According to PET-MAD-S 1.6 (machine-learned potential), Cd3AsBi (space group Cmme) has a formation energy of 0.05 eV per atom. According to PBEsol, Li2YBiS4 (space group C2/m) (remark: without LO-TO splitting) has a highest-frequency Γ mode without LO–TO splitting of 288 cm^-1.